DFT results

| compound | space group | case | theory | result |
|---|---|---|---|---|
| zinc-blende CdS | F-43m | under 3 GPa | DFT (PBE) | relative enthalpy (H − H_wurtzite) 0.910 meV atom⁻¹ |
| ordered HgS0.2Te0.8 | R3m | - | PET-OMat-S (machine-learned potential) | lowest optical-branch frequency at the BZ center (negative for an imaginary mode) 15.96 1/cm |